formula & case & method & remark & core-level Mo 3d5/2 binding energy (from the Fermi level, calibrated to one measured line) [eV] & core-level Mo 3d5/2 binding-energy shift (relative to the substrate's own line) [eV] \\
\hline
Mo(110), with half a layer of O in threefold hollows (2×1) & surface Mo atom (bonded to O and 10 Mo, and to Cl of the adsorbate; 1.1 Å below the adsorbate-free surface's top heavy atom; one of 2 alike) beside intact adsorbed MoCl5, coverage 0.89 per nm² & RPBE ΔSCF on r2SCAN+rVV10 geometries & its lab check passed, but had no case like this; partly dissociated, with a bond stretched by over 18%; at best metastable, as a reacted form is lower & 228.10 & 0.20 \\